Calculated properties

Within r2SCAN+rVV10 shifted to the HSE06 gap, C13H13N3OS (P21) is found to have an energy at which direct absorption first reaches 1 per micrometre of 2.93 eV, a calculated E_onset − Eg of 0.00 eV, an energy at which direct absorption first reaches 10 per micrometre of 2.99 eV, a direct optical absorption coefficient α at λ = 589 nm of 0.00 per μm and an ideal solar cell efficiency η (thickness L = 0.5 μm, direct absorption) of 5.1 %.

Within r2SCAN+rVV10 shifted to the HSE06 gap, CsSrSmCl6 (P-31c) (remark: 4f levels left out) is found to have an energy at which direct absorption first reaches 1 per micrometre of 6.82 eV, a calculated E_onset − Eg of 0.02 eV, an energy at which direct absorption first reaches 10 per micrometre of 6.90 eV, a direct optical absorption coefficient α at λ = 589 nm of 0.00 per μm and an ideal solar cell efficiency η (thickness L = 0.5 μm, direct absorption) of 0.0 %.

Péligot's salt (KCrO3Cl) was studied in r2SCAN shifted to the HSE06 gap, where its energy at which direct absorption first reaches 1 per micrometre equals 4.36 eV, its calculated E_onset − Eg equals 0.00 eV, its energy at which direct absorption first reaches 10 per micrometre equals 4.41 eV, its direct optical absorption coefficient α at λ = 589 nm equals 0.00 per μm and its ideal solar cell efficiency η (thickness L = 0.5 μm, direct absorption) equals 0.0 %.

Within r2SCAN+rVV10 shifted to the HSE06 gap, Rb2SCl4 (I4/mmm) is found to have an energy at which direct absorption first reaches 1 per micrometre of 4.52 eV, a calculated E_onset − Eg of 1.03 eV, an energy at which direct absorption first reaches 10 per micrometre of 4.55 eV, a direct optical absorption coefficient α at λ = 589 nm of 0.00 per μm and an ideal solar cell efficiency η (thickness L = 0.5 μm, direct absorption) of 0.3 %.

Within r2SCAN shifted to the HSE06 gap with spin–orbit coupling, RaHAt (P4/nmm) is found to have an energy at which direct absorption first reaches 1 per micrometre of 3.59 eV, a calculated E_onset − Eg of 0.46 eV, an energy at which direct absorption first reaches 10 per micrometre of 4.03 eV, a direct optical absorption coefficient α at λ = 589 nm of 0.00 per μm and an ideal solar cell efficiency η (thickness L = 0.5 μm, direct absorption) of 0.9 %.

C22H36N4O8 (P-1) was studied in r2SCAN+rVV10 shifted to the HSE06 gap, where its energy at which direct absorption first reaches 1 per micrometre equals 4.90 eV, its calculated E_onset − Eg equals 0.00 eV, its energy at which direct absorption first reaches 10 per micrometre equals 4.90 eV, its direct optical absorption coefficient α at λ = 589 nm equals 0.00 per μm and its ideal solar cell efficiency η (thickness L = 0.5 μm, direct absorption) equals 0.0 %.

Within r2SCAN+U+rVV10 shifted to the HSE06 gap, MnAl2I6Br2 (C2/m) is found to have an energy at which direct absorption first reaches 1 per micrometre of 4.19 eV, a calculated E_onset − Eg of 0.38 eV, an energy at which direct absorption first reaches 10 per micrometre of 4.65 eV, a direct optical absorption coefficient α at λ = 589 nm of 0.00 per μm and an ideal solar cell efficiency η (thickness L = 0.5 μm, direct absorption) of 0.0 %.

BaMnF5 (C2/c) was studied in r2SCAN+U shifted to the HSE06 gap, where its energy at which direct absorption first reaches 1 per micrometre equals 5.79 eV, its calculated E_onset − Eg equals 1.29 eV, its energy at which direct absorption first reaches 10 per micrometre equals 6.97 eV, its direct optical absorption coefficient α at λ = 589 nm equals 0.00 per μm and its ideal solar cell efficiency η (thickness L = 0.5 μm, direct absorption) equals 0.0 %.

Within r2SCAN shifted to the HSE06 gap, BaB4S7 (Pmn21) is found to have an energy at which direct absorption first reaches 1 per micrometre of 4.12 eV, a calculated E_onset − Eg of 0.34 eV, an energy at which direct absorption first reaches 10 per micrometre of 4.33 eV, a direct optical absorption coefficient α at λ = 589 nm of 0.00 per μm and an ideal solar cell efficiency η (thickness L = 0.5 μm, direct absorption) of 0.0 %.

Within r2SCAN+rVV10 shifted to the HSE06 gap, Rb3Tl3CdBr8 (R-3m) is found to have an energy at which direct absorption first reaches 1 per micrometre of 4.34 eV, a calculated E_onset − Eg of 0.15 eV, an energy at which direct absorption first reaches 10 per micrometre of 5.04 eV, a direct optical absorption coefficient α at λ = 589 nm of 0.00 per μm and an ideal solar cell efficiency η (thickness L = 0.5 μm, direct absorption) of 0.0 %.

RbTaCl6 (R-3m) was studied in r2SCAN+rVV10 shifted to the HSE06 gap, where its energy at which direct absorption first reaches 1 per micrometre equals 3.91 eV, its calculated E_onset − Eg equals 0.34 eV, its energy at which direct absorption first reaches 10 per micrometre equals 4.22 eV, its direct optical absorption coefficient α at λ = 589 nm equals 0.00 per μm and its ideal solar cell efficiency η (thickness L = 0.5 μm, direct absorption) equals 0.1 %.

Within r2SCAN+U shifted to the HSE06 gap, Ni2PdF8 (C2/m) is found to have an energy at which direct absorption first reaches 1 per micrometre of 3.18 eV, a calculated E_onset − Eg of 0.03 eV, an energy at which direct absorption first reaches 10 per micrometre of 3.27 eV, a direct optical absorption coefficient α at λ = 589 nm of 0.00 per μm and an ideal solar cell efficiency η (thickness L = 0.5 μm, direct absorption) of 2.9 %.